crystal  functional  remark  result
gas-phase reaction Al(N(CH3)2)3 → Al(CH3NCH2)(N(CH3)2)2 + H  ωB97M-V//PBE0-D3(BJ)  not checked against measurements  reaction enthalpy at 298 K 375.6 kJ/mol
gas-phase dissociative ionization e⁻ + SnMe3(OAc) → SnMe3 + OAc⁺ (rearranged) + 2 e⁻  r2SCAN-D4//ωB97X-D3(BJ)  not checked against measurements  Eth (thermochemical, 0 K) 11.79 eV